Calculated properties

| formula | space group | system | method | remark | result |
|---|---|---|---|---|---|
| NiAuSn$_4$ | P4/mmm | - | MACE-MPA-0 (machine-learned potential) | - | atomic volume 23.7 Å^3/atom |
| BaCaS$_2$(11$\bar{2}$0) surface | P6$_3$/mmc | 4.2 Å thick layer | DFT-LDA | - | calculated band gap 2.80 eV |
| 1T-HfTe2 | P-3m1 | K substituting for Hf, 1 in 9 | r2SCAN+rVV10 | - | lattice parameter a 4.027 angstrom; lattice constant c 6.708 angstrom; average distance from the impurity site to the 6 nearest atoms 3.186 angstrom; relative change in mean atomic volume 1.900 % |
| MnFe$_8$Co$_3$Ni$_4$ | P4mm | - | DFT (PBEsol) | doubtful | lattice parameter a 2.460 angstrom; lattice constant c 28.15 angstrom |
| Ta$_3$W$_2$N$_5$ | P$\bar{6}$m2 | neutral nitrogen-site vacancy (site 1 of 3), 40-atom cell, μ$_i$ = μ$_i$(pure element) | PET-OMAD-S (machine-learned potential) | - | energy of formation 2.12 eV |
| Zr$_2$SnS$_6$ | P$\bar{3}$m1 | tellurium incorporated on the sulfur sublattice (site 3 of 3), substitution level 1/24 | DFT-LDA | doubtful: it includes the strain energy of another functional's geometry | substitutional energy 1.56 eV |
| Ag$_3$Cu$_2$ | P4mm | - | EAM (force field) | - | bulk elastic modulus 124 GPa |
| CoPdSi | P4/nmm | neutral silicon-on-palladium antisite defect, 24-atom cell, μ$_i$ = μ$_i$(pure element) | HSE06 hybrid DFT | doubtful: it includes the strain energy of another functional's geometry | energy of formation 1.13 eV |